Relaxed structures from a DFT study of Ir on Si's site at the perfect screw dislocation in Si (Fd-3m)

They can include metastable forms and reference structures, such as a clean host or a free molecule. Learned potentials proposed many of the starting structures, and made any amorphous part.

The defect in the dipole's cell (IrSi575, charge -1), relaxed in r2SCAN:
576
Lattice="20.3435 -18.8596 1.9249 19.8426 18.8596 -1.9245 0 0 15.3992" pbc="T T T"
Si 28.894 9.811 -0.943
Si 13.283 8.968 -0.693
Si 26.659 9.07 -0.723
Si 13.279 6.612 -0.626
Si 15.502 9.777 -0.555
Si 24.412 13.01 -0.57
Si 17.765 5.877 -0.458
Si 24.446 5.924 -0.519
Si 19.974 9.039 -0.491
Si 22.196 9.844 -0.529
Si 15.5 12.136 -0.529
Si 22.188 12.203 -0.483
Si 19.984 6.682 -0.444
Si 17.72 12.936 -0.449
Si 17.795 3.522 -0.316
Si 17.697 15.291 -0.324
Si 19.909 16.106 -0.297
Si 19.847 18.458 -0.055
Si 15.737 0.363 -0.026
Si 39.056 0.385 -0.002
Si 13.572 -0.454 0.051
Si 5.595 0.443 0.08
Si 28.819 0.523 0.304
Si 24.65 -3.507 0.396
Si 13.505 -2.814 0.361
Si 5.483 2.787 0.356
Si 34.312 3.331 0.353
Si 26.872 -2.697 0.537
Si 11.32 -3.704 0.646
Si 7.716 3.511 0.607
Si 11.307 -6.024 0.724
Ir 32.186 2.483 0.674
Si 7.709 5.886 0.702
Si 29.145 -6.662 0.834
Si 30.025 6.665 0.881
Si 30.02 9.023 0.933
Si 9.056 -6.689 1.05
Si 9.924 6.656 1.048
Si 9.925 9.021 0.967
Si 31.36 -5.887 1.174
Si 27.77 6.003 1.192
Si 12.16 9.769 1.186
Si 25.549 9.848 1.249
Si 31.348 -3.508 1.259
Si 27.769 3.684 1.284
Si 14.41 5.846 1.346
Si 25.546 12.213 1.305
Si 6.763 -2.664 1.38
Si 12.206 2.678 1.351
Si 16.633 6.647 1.44
Si 23.328 6.705 1.415
Si 16.625 9.004 1.386
Si 23.321 9.063 1.379
Si 18.847 9.807 1.432
Si 14.372 12.94 1.372
Si 4.544 -3.486 1.5
Si 33.559 -2.731 1.492
Si 25.582 2.794 1.549
Si 14.427 3.487 1.494
Si 21.108 5.902 1.487
Si 18.837 12.163 1.47
Si 21.056 12.968 1.464
Si 10.287 -0.55 1.604
Si 18.922 2.734 1.641
Si 21.135 3.545 1.622
Si 21.027 15.323 1.599
Si 33.458 -0.353 1.749
Si 25.515 0.433 1.846
Si 23.348 -0.382 1.922
Si 2.194 0.416 1.902
Si 12.406 0.353 1.885
Si 18.992 0.384 1.907
Si 35.702 0.365 1.897
Si 16.785 -0.433 1.957
Si 6.677 -0.338 2.026
Si 19.141 -16.123 2.171
Si 21.356 -15.309 2.197
Si 21.28 -3.545 2.21
Si 16.833 -2.787 2.187
Si 35.588 2.708 2.221
Si 21.34 -12.954 2.33
Si 19.081 -6.716 2.339
Si 21.3 -5.902 2.348
Si 14.621 -3.592 2.292
Si 23.492 -2.727 2.255
Si 4.355 3.575 2.282
Si 16.829 -12.27 2.373
Si 23.559 -12.15 2.406
Si 16.852 -9.899 2.425
Si 23.562 -9.792 2.439
Si 19.077 -9.078 2.381
Si 14.631 -5.948 2.422
Si 14.597 -13.127 2.473
Si 25.79 -6.627 2.513
Si 10.156 -2.774 2.514
Si 12.412 -9.096 2.63
Si 25.782 -8.983 2.576
Si 12.417 -6.747 2.635
Si 28.042 -3.49 2.582
Si 31.13 3.58 2.564
Si 28.027 -5.858 2.699
Si 8.813 2.869 2.654
Si 28.81 0.599 2.827
Si 31.11 5.901 2.785
Si 8.711 0.563 2.93
Si 28.893 9.83 2.915
Si 7.935 -5.867 3.041
Si 11.059 5.852 3.042
Si 32.506 -6.738 3.097
Si 28.92 2.909 3.144
Si 7.947 -3.498 3.156
Si 30.249 -2.757 3.212
Si 11.062 3.485 3.182
Si 13.284 6.638 3.229
Si 26.663 6.718 3.174
Si 13.277 9.001 3.161
Si 26.662 9.075 3.157
Si 24.442 5.931 3.34
Si 15.502 9.791 3.29
Si 22.194 9.837 3.317
Si 15.491 12.152 3.311
Si 24.41 12.999 3.268
Si 34.697 -3.554 3.407
Si 17.759 5.867 3.387
Si 19.98 6.675 3.401
Si 19.972 9.032 3.355
Si 22.188 12.195 3.362
Si 17.715 12.943 3.4
Si 36.919 -2.779 3.538
Si 3.394 -2.718 3.481
Si 15.568 2.697 3.476
Si 17.785 3.511 3.528
Si 24.461 3.576 3.469
Si 17.689 15.299 3.526
Si 22.251 2.767 3.571
Si 19.902 16.109 3.555
Si 26.781 -0.328 3.724
Si 3.241 -0.377 3.816
Si 36.873 -0.427 3.767
Si 15.609 0.355 3.831
Si 22.297 0.415 3.834
Si 32.488 0.415 3.826
Si 39.078 0.385 3.824
Si 19.831 18.46 3.818
Si 13.383 -0.461 3.932
Si 20.107 -0.404 3.861
Si 5.407 0.437 3.897
Si 22.486 -16.094 4.095
Si 17.984 -15.35 4.115
Si 17.953 -3.573 4.127
Si 20.164 -2.757 4.105
Si 30.388 -0.534 4.124
Si 24.64 -3.485 4.243
Si 13.492 -2.805 4.21
Si 5.47 2.796 4.206
Si 34.489 3.482 4.24
Si 17.989 -12.997 4.27
Si 24.683 -12.931 4.333
Si 20.212 -12.187 4.262
Si 20.213 -9.829 4.306
Si 22.436 -9.021 4.348
Si 15.754 -6.734 4.333
Si 22.436 -6.661 4.298
Si 17.971 -5.929 4.257
Si 13.512 -12.257 4.44
Si 15.749 -9.093 4.365
Si 24.659 -5.849 4.393
Si 26.859 -2.658 4.36
Si 32.247 2.731 4.396
Si 26.907 -12.149 4.505
Si 13.534 -9.903 4.506
Si 26.909 -9.794 4.517
Si 11.26 -3.528 4.461
Si 7.656 3.685 4.493
Si 11.266 -5.903 4.559
Si 7.668 6.005 4.567
Si 29.147 -6.681 4.689
Si 29.995 6.703 4.746
Si 29.138 -9.04 4.763
Si 9.929 9.027 4.819
Si 30.007 9.05 4.802
Si 9.049 -6.668 4.909
Si 9.921 6.669 4.893
Si 31.399 -6.012 5.009
Si 31.411 -3.692 5.077
Si 27.792 5.897 5.064
Si 12.158 9.78 5.062
Si 25.531 9.874 5.099
Si 6.774 -2.696 5.2
Si 12.217 2.649 5.228
Si 27.796 3.52 5.162
Si 14.41 5.833 5.192
Si 16.627 9 5.228
Si 23.313 9.067 5.231
Si 25.53 12.228 5.16
Si 14.381 12.921 5.237
Si 4.552 -3.503 5.336
Si 14.437 3.47 5.348
Si 21.099 5.906 5.338
Si 16.634 6.641 5.287
Si 23.317 6.709 5.267
Si 18.851 9.804 5.279
Si 18.843 12.162 5.314
Si 21.064 12.971 5.31
Si 33.594 -2.791 5.35
Si 25.573 2.791 5.405
Si 21.04 15.328 5.441
Si 8.693 0.532 5.451
Si 18.911 2.737 5.489
Si 21.122 3.551 5.471
Si 33.656 -0.429 5.649
Si 6.573 -0.371 5.73
Si 18.972 0.384 5.733
Si 25.689 0.445 5.666
Si 16.782 -0.436 5.76
Si 23.466 -0.373 5.765
Si 2.195 0.414 5.799
Si 35.827 0.366 5.75
Si 12.304 0.323 5.879
Si 19.137 -16.124 6.002
Si 21.356 -15.317 6.036
Si 16.827 -2.787 6.027
Si 14.617 -3.597 6.136
Si 21.29 -3.532 6.064
Si 23.506 -2.716 6.114
Si 35.662 2.705 6.088
Si 4.35 3.573 6.134
Si 21.343 -12.961 6.175
Si 16.871 -12.219 6.223
Si 19.093 -9.055 6.233
Si 19.091 -6.698 6.192
Si 21.311 -5.889 6.2
Si 14.649 -13.021 6.324
Si 23.564 -12.157 6.254
Si 16.872 -9.861 6.275
Si 23.561 -9.8 6.287
Si 14.632 -5.952 6.262
Si 25.788 -9.016 6.419
Si 12.409 -6.734 6.437
Si 25.785 -6.653 6.355
Si 28.01 -3.497 6.401
Si 8.822 2.755 6.36
Si 12.404 -9.091 6.452
Si 28.01 -5.865 6.541
Si 10.165 -2.883 6.508
Si 31.116 3.49 6.46
Si 30.364 -0.568 6.644
Si 31.126 5.859 6.583
Si 10.269 -0.577 6.782
Si 28.883 9.837 6.774
Si 7.918 -5.861 6.902
Si 30.259 -2.876 6.92
Si 11.041 5.846 6.884
Si 32.502 -6.725 6.995
Si 7.916 -3.496 7.036
Si 11.03 3.478 7.004
Si 26.646 6.733 6.984
Si 13.284 8.966 7.004
Si 26.652 9.081 6.984
Si 28.91 2.771 7.102
Si 13.279 6.61 7.072
Si 15.506 9.767 7.138
Si 24.412 13.009 7.131
Si 17.765 5.879 7.241
Si 24.435 5.93 7.185
Si 19.974 9.039 7.209
Si 22.196 9.844 7.172
Si 15.507 12.122 7.159
Si 22.188 12.203 7.217
Si 17.724 12.931 7.247
Si 34.706 -3.583 7.275
Si 3.416 -2.721 7.322
Si 15.586 2.706 7.337
Si 24.448 3.574 7.321
Si 19.985 6.682 7.257
Si 36.919 -2.782 7.398
Si 22.238 2.767 7.416
Si 17.798 3.524 7.386
Si 17.704 15.286 7.371
Si 19.915 16.103 7.399
Si 32.402 0.331 7.536
Si 22.29 0.414 7.641
Si 19.857 18.455 7.64
Si 3.374 -0.376 7.672
Si 20.084 -0.403 7.689
Si 26.669 -0.368 7.71
Si 36.873 -0.433 7.663
Si 15.739 0.364 7.674
Si 39.062 0.385 7.696
Si 13.573 -0.453 7.751
Si 5.598 0.441 7.777
Si 22.479 -16.091 7.95
Si 18.03 -15.342 7.972
Si 17.944 -3.567 7.974
Si 20.155 -2.755 7.951
Si 28.788 0.539 7.984
Si 18.006 -12.988 8.119
Si 20.225 -12.182 8.11
Si 22.437 -6.664 8.148
Si 17.965 -5.923 8.107
Si 24.646 -3.504 8.095
Si 13.506 -2.812 8.061
Si 5.482 2.786 8.053
Si 34.524 3.466 8.08
Si 24.685 -12.931 8.191
Si 20.219 -9.827 8.155
Si 15.749 -9.086 8.217
Si 22.44 -9.021 8.197
Si 15.746 -6.728 8.185
Si 24.659 -5.863 8.24
Si 26.867 -2.694 8.236
Si 32.305 2.649 8.222
Si 13.519 -12.234 8.293
Si 11.321 -3.702 8.347
Si 7.715 3.509 8.305
Si 26.901 -12.13 8.402
Si 13.521 -9.869 8.355
Si 26.906 -9.779 8.394
Si 11.307 -6.021 8.425
Si 7.707 5.884 8.401
Si 29.143 -6.67 8.533
Si 29.142 -9.034 8.614
Si 30.016 6.671 8.576
Si 30.02 9.03 8.64
Si 9.923 6.652 8.748
Si 9.923 9.016 8.667
Si 9.051 -6.67 8.761
Si 31.359 -5.901 8.873
Si 27.763 6.007 8.891
Si 12.16 9.76 8.885
Si 31.353 -3.527 8.963
Si 27.756 3.688 8.975
Si 14.41 5.846 9.046
Si 25.546 9.851 8.957
Si 25.544 12.216 9.01
Si 6.764 -2.665 9.081
Si 12.206 2.678 9.051
Si 16.633 6.647 9.141
Si 23.326 6.707 9.122
Si 16.625 9.005 9.087
Si 23.319 9.065 9.083
Si 18.847 9.806 9.133
Si 14.386 12.895 9.07
Si 4.544 -3.487 9.2
Si 33.587 -2.803 9.204
Si 25.572 2.797 9.248
Si 14.427 3.487 9.194
Si 21.107 5.903 9.192
Si 18.837 12.162 9.171
Si 21.056 12.968 9.165
Si 10.287 -0.549 9.305
Si 18.923 2.737 9.347
Si 21.137 3.547 9.332
Si 21.027 15.322 9.3
Si 33.478 -0.458 9.478
Si 25.506 0.436 9.548
Si 23.341 -0.381 9.623
Si 2.201 0.416 9.598
Si 12.407 0.354 9.585
Si 18.993 0.385 9.61
Si 35.704 0.355 9.591
Si 16.786 -0.432 9.658
Si 6.677 -0.339 9.726
Si 19.155 -16.123 9.866
Si 21.365 -15.308 9.893
Si 21.281 -3.541 9.91
Si 16.834 -2.786 9.888
Si 21.343 -12.953 10.029
Si 19.088 -6.703 10.039
Si 21.306 -5.895 10.049
Si 14.621 -3.591 9.992
Si 23.491 -2.724 9.956
Si 35.66 2.699 9.95
Si 4.357 3.574 9.981
Si 16.877 -12.225 10.072
Si 23.561 -12.149 10.105
Si 16.872 -9.867 10.124
Si 23.563 -9.791 10.138
Si 19.094 -9.06 10.081
Si 14.632 -5.947 10.122
Si 14.654 -13.03 10.166
Si 25.79 -6.629 10.211
Si 10.155 -2.773 10.215
Si 12.413 -9.094 10.331
Si 25.783 -8.984 10.275
Si 12.417 -6.745 10.336
Si 28.041 -3.495 10.277
Si 31.169 3.471 10.27
Si 28.026 -5.863 10.397
Si 8.811 2.869 10.353
Si 31.155 5.836 10.418
Si 28.811 0.561 10.503
Si 8.711 0.563 10.631
Si 28.899 9.818 10.625
Si 11.058 5.851 10.742
Si 32.508 -6.75 10.797
Si 7.934 -5.862 10.752
Si 28.924 2.865 10.805
Si 7.946 -3.493 10.863
Si 30.251 -2.772 10.907
Si 11.06 3.484 10.882
Si 13.283 6.637 10.93
Si 26.672 6.711 10.882
Si 13.276 8.999 10.863
Si 26.666 9.069 10.86
Si 24.448 5.93 11.044
Si 15.503 9.785 10.997
Si 22.192 9.838 11.02
Si 15.494 12.143 11.023
Si 24.407 13 10.971
Si 34.726 -3.618 11.105
Si 17.758 5.87 11.09
Si 19.978 6.677 11.104
Si 19.97 9.033 11.057
Si 22.186 12.196 11.065
Si 17.715 12.941 11.102
Si 36.93 -2.791 11.233
Si 3.394 -2.718 11.181
Si 15.567 2.698 11.177
Si 17.783 3.513 11.231
Si 24.483 3.575 11.184
Si 17.691 15.297 11.23
Si 22.266 2.767 11.28
Si 19.903 16.108 11.258
Si 26.778 -0.338 11.416
Si 3.241 -0.377 11.516
Si 36.889 -0.437 11.46
Si 15.609 0.355 11.532
Si 22.301 0.416 11.54
Si 32.513 0.351 11.523
Si 39.091 0.381 11.517
Si 19.831 18.458 11.52
Si 13.383 -0.461 11.633
Si 20.109 -0.402 11.563
Si 5.407 0.437 11.597
Si 22.491 -16.094 11.794
Si 18.032 -15.35 11.827
Si 17.954 -3.571 11.828
Si 20.166 -2.755 11.806
Si 30.391 -0.552 11.817
Si 24.641 -3.487 11.941
Si 13.492 -2.806 11.911
Si 5.47 2.796 11.907
Si 34.532 3.469 11.94
Si 18.003 -12.993 11.975
Si 24.682 -12.932 12.033
Si 20.222 -12.184 11.965
Si 20.218 -9.826 12.008
Si 22.44 -9.019 12.049
Si 15.755 -6.732 12.035
Si 22.438 -6.66 11.998
Si 17.973 -5.927 11.958
Si 13.54 -12.251 12.144
Si 15.756 -9.089 12.067
Si 24.661 -5.85 12.093
Si 26.861 -2.665 12.057
Si 32.313 2.674 12.102
Si 26.906 -12.151 12.205
Si 13.538 -9.897 12.208
Si 26.908 -9.796 12.217
Si 11.259 -3.529 12.161
Si 7.655 3.686 12.193
Si 11.267 -5.905 12.261
Si 7.668 6.005 12.268
Si 29.145 -6.687 12.387
Si 30.042 6.618 12.43
Si 29.137 -9.045 12.462
Si 9.928 9.028 12.52
Si 30.029 8.991 12.488
Si 9.053 -6.675 12.615
Si 9.921 6.669 12.594
Si 31.397 -6.025 12.707
Si 31.411 -3.708 12.773
Si 27.819 5.873 12.758
Si 12.158 9.781 12.764
Si 25.533 9.871 12.8
Si 6.771 -2.693 12.903
Si 12.214 2.649 12.928
Si 27.879 3.5 12.879
Si 14.409 5.833 12.894
Si 16.625 9.002 12.936
Si 23.314 9.066 12.931
Si 25.531 12.226 12.86
Si 14.378 12.925 12.947
Si 4.55 -3.502 13.039
Si 33.613 -2.86 13.024
Si 14.434 3.47 13.048
Si 21.101 5.906 13.038
Si 16.632 6.642 12.991
Si 23.32 6.708 12.969
Si 18.849 9.806 12.981
Si 18.841 12.163 13.018
Si 21.062 12.972 13.012
Si 25.628 2.784 13.111
Si 21.037 15.329 13.145
Si 8.691 0.532 13.152
Si 18.914 2.736 13.189
Si 21.127 3.55 13.172
Si 33.702 -0.528 13.31
Si 6.571 -0.369 13.432
Si 18.973 0.383 13.434
Si 25.709 0.437 13.372
Si 35.839 0.353 13.432
Si 16.782 -0.436 13.461
Si 23.478 -0.372 13.467
Si 2.195 0.414 13.5
Si 12.303 0.323 13.578
Si 19.158 -16.13 13.718
Si 21.37 -15.318 13.742
Si 16.826 -2.788 13.728
Si 14.616 -3.599 13.837
Si 21.294 -3.531 13.764
Si 23.511 -2.716 13.815
Si 35.644 2.686 13.821
Si 4.352 3.574 13.838
Si 21.345 -12.962 13.88
Si 16.876 -12.221 13.927
Si 19.095 -9.056 13.934
Si 19.093 -6.698 13.893
Si 21.313 -5.889 13.901
Si 14.658 -13.032 14.032
Si 23.565 -12.156 13.957
Si 16.875 -9.863 13.978
Si 23.562 -9.8 13.989
Si 14.631 -5.955 13.964
Si 25.79 -9.014 14.119
Si 12.408 -6.74 14.138
Si 25.788 -6.651 14.056
Si 28.017 -3.493 14.098
Si 8.821 2.755 14.06
Si 12.409 -9.098 14.154
Si 28.013 -5.861 14.24
Si 10.165 -2.884 14.207
Si 31.277 3.402 14.247
Si 30.405 -0.557 14.331
Si 31.158 5.798 14.303
Si 10.268 -0.578 14.482
Si 7.918 -5.862 14.601
Si 30.267 -2.863 14.61
Si 11.041 5.847 14.585
Si 32.501 -6.723 14.698
Si 7.916 -3.497 14.736
Si 11.03 3.479 14.705
Si 26.662 6.72 14.677
Si 28.99 2.754 14.861
Si 34.7 -3.576 14.988
Si 3.413 -2.719 15.024
Si 15.584 2.705 15.035
Si 24.469 3.568 15.014
Si 36.916 -2.781 15.1
Si 32.49 0.394 15.088
Si 22.253 2.765 15.11
Si 22.297 0.411 15.34
Si 3.37 -0.375 15.375
Si 20.088 -0.405 15.388
Si 26.695 -0.372 15.415
Si 36.867 -0.431 15.362
Si 22.482 -16.092 15.657
Si 18.017 -15.356 15.674
Si 17.945 -3.568 15.674
Si 20.157 -2.756 15.651
Si 17.995 -13.003 15.827
Si 20.215 -12.189 15.813
Si 22.436 -6.668 15.848
Si 17.964 -5.926 15.807
Si 24.686 -12.93 15.893
Si 20.215 -9.833 15.857
Si 15.748 -9.091 15.919
Si 22.437 -9.025 15.898
Si 15.746 -6.732 15.887
Si 24.659 -5.865 15.94
Si 13.527 -12.244 16.003
Si 26.902 -12.128 16.103
Si 13.524 -9.878 16.057
Si 26.907 -9.776 16.095
Si 29.143 -9.028 16.314
